Simulation summary

Within r²SCAN, tetragonal potassium tetrahydridoborate (P4$_{2}$/nmc, #137) is found to have an electron density of states mass of 1.8 m_e, an effective density of conduction states at 300 K of 6.3e+19 per cm³, a distance to the next conduction band of 0.00 eV, a hole mass of 3.4 m_e, a hole density of states mass of 5.8 m_e and an effective density of valence states at 300 K of 3.5e+20 per cm³.

hexagonal Co1 Ga1 Hf1 (P$\bar{6}$2m, #189) was studied in r²SCAN, where its sizes of spin moments (with spin-orbit coupling, Co) equals 0.88 μB and its net spin moment (with spin-orbit coupling) equals 0.25 μB per formula unit.